1. InGaZnO4 in the amorphous phase, 15 O atoms (those within 4 Å of the defect) at an O vacancy holding one H (charge -1; as H on metal; the missing O was bonded to 2 In and 1 Zn; nearest metals In at 2.0 Å, In at 2.1 Å, Zn at 2.4 Å, Ga at 2.8 Å and Ga at 2.9 Å): r2SCAN (remark: not checked against measurements; a learned potential made the glass; metals trap two of the electrons, and in HSE06 such forms are almost never as stable as charge +1; without the cell's charged background, about 0.2 eV higher per unit of positive charge) average defect-induced change in the initial-state O 1s binding energy of the same atoms 0.04 eV